First-principles data

SevenNet-0 (machine-learned potential) predicts that a 2D sheet of PdPtBrCl3 (remark: doubtful: it relaxed to a cell whose proportions differ from the given one's by over 8%) has a mixing enthalpy ΔH_mix with respect to PdPtCl4 and PdPtBr4 in the same 2D structure of -3.432 meV atom⁻¹.
r2SCAN+D3(BJ)-ATM+SOC predicts that a 2D sheet of PdPtBr2Cl2 (remark: doubtful: it includes the strain energy of another functional's geometry) has a mixing enthalpy ΔH_mix with respect to PdPtCl4 and PdPtBr4 in the same 2D structure of -2.299 meV atom⁻¹.